{"compound": "O₂S₃Sc₂Sr₂", "space_group": "C2/m, #12", "method": "PBEsol", "lowest optical phonon at the zone centre (negative if imaginary) [cm⁻¹]": 92.44, "mean electronic relative permittivity": 5.650, "long-wavelength refractive index (mean over directions)": 2.377}